DFT results

Mg3Zr2Ga3 [Pmmm], Cd substituting for Mg (site 1 of 3), 1 in 12
functional: LDA
remark: doubtful: it includes the strain energy of another functional's geometry
substitution energy: -0.22 eV

orthorhombic ordered ZrTe0.25Se0.75 [Pmm2]
functional: mBEEF
calculated band gap: 0.00 eV